DFT results

Within r2SCAN, CsIrF6 in R-3, no. 148 is found to have a maximum local magnetic moment of 0.92 Bohr magnetons, a volume magnetization μ0M of 0.00 T and an energy change from FM to the most stable non-FM ordering of -1 meV per magnetic atom.
Within r2SCAN, MgReO3 in R3c, no. 161 is found to have a maximum local magnetic moment of 1.30 Bohr magnetons, a volume magnetization μ0M of 0.00 T and an energy change from FM to the most stable non-FM ordering of -227 meV per magnetic atom.
Within r²SCAN+U, CaFeO2 in P-421m is found to have a maximum local magnetic moment of 3.35 Bohr magnetons, a volume magnetization μ0M of 0.00 T and an energy change from FM to the most stable non-FM ordering of -92 meV per magnetic atom.
Pb2TiReO6 in Imma, no. 74 was studied in r²SCAN+U, where its maximum local magnetic moment equals 0.86 Bohr magnetons, its volume magnetization μ0M equals 0.16 T, its absolute DOS spin polarization at EF equals 81 % and its energy change from FM to the most stable non-FM ordering equals 22 meV per magnetic atom.